Simulation summary

InAlSe2Te in Cm (-0.8% biaxial strain in the (001) plane) was studied in r2SCAN+D3(BJ), where its longest Te–X distance (X = first-shell neighbor) equals 2.870 Å and its strain component in the direction normal to (001) equals 0.460 %.